DFT results

A two-dimensional structure of ZrSe$_{2}$ was studied in r2SCAN+rVV10, where its ionisation energy equals 6.03 eV.
A sheet of SnSe was studied in HSE06, where its ionisation energy equals 4.40 eV.